{"compound": "4H-CSi", "system": "silicon-site niobium, 4H polytype, charge 0, spin 1/2, on the quasi-cubic site of Si, about C1 symmetry, nucleus: Si with 4 C at 1.86 to 1.90 Å, 3.22 Å from the atom with the most spin", "method": "r²SCAN on HSE06 geometries", "remark": "not fully relaxed; the isotropic part lacks core polarization", "Si-29 contact hyperfine constant [MHz]": -38.4, "anisotropic HF interaction constant b for ²⁹Si (defined by A∥ = a + 2b) [MHz]": -1.64}